Simulation summary

Crystal  System  Theory  Remark  ε_∞ (mean)
monoclinic (P21/c) Hf0.5Zr0.5O2 with Tb on 18.8% of the cation sites and compensating vacancies on 4.69% of the O sites  stress-free, one quasi-random Hf13Zr13Tb6O61 cell  GGA-PBEsol  not checked against measurements  4.91
charge-compensated Lu-doped tetragonal HfO2 (P42/nmc) with Lu on 6.25% of cation sites and vacancies on 1.56% of O sites  clamped to the polar phase's (111) plane at -2% biaxial strain, in its own lowest orientation, one quasi-random Hf30Lu2O63 cell  r²SCAN+rVV10  not checked against measurements; the tetragonal cell is distorted, and is tetragonal only on average  4.65